Simulation summary

We ran binary-encounter-Bethe (BEB) theory on Hartree-Fock orbitals with an ωB97M-V threshold on gaseous W(NtBu)(NMe2)2 (name: (tert-butylimido)bis(dimethylamido)tungsten) (remark: not checked against measurements; Hartree-Fock's electronic state may differ from DFT's) and found that its peak total electron-impact ionization cross section is 34.0 Å² and its electron energy at the peak of the ionization cross section is 74 eV.
When gaseous MoBr2(CO) (name: dibromo(carbonyl)molybdenum) is calculated with binary-encounter-Bethe (BEB) theory on Hartree-Fock orbitals with an ωB97M-V threshold (remark: not checked against measurements; Hartree-Fock's electronic state may differ from DFT's), the peak total electron-impact ionization cross section is 15.1 Å² and the electron energy at the peak of the ionization cross section is 68 eV.
We ran binary-encounter-Bethe (BEB) theory on Hartree-Fock orbitals with an ωB97M-V threshold on gaseous CH2FCH=CH2 (name: 3-fluoropropene) and found that its peak total electron-impact ionization cross section is 7.80 Å².
We ran binary-encounter-Bethe (BEB) theory on Hartree-Fock orbitals with an ωB97M-V threshold on gaseous SiHFBr2 (name: dibromofluorosilane) (remark: not checked against measurements) and found that its peak total electron-impact ionization cross section is 11.0 Å² and its electron energy at the peak of the ionization cross section is 70 eV.